First-principles data

PBEsol run on Au-Ti-Al compound Au2TiAl in #123 finished: formation energy = -0.44 eV/atom
r2SCAN run on La-Ir-Co compound LaIrCo2 in #12 finished: formation energy = -0.23 eV/atom
PET-MAD-S 1.6 (machine-learned potential) run on ordered ZnSe0.5Te0.5 in #166 finished: formation energy = -0.38 eV/atom
SG4 run on Sr-Ag-Al compound SrAg2Al3 in #191 finished: formation energy = -0.28 eV/atom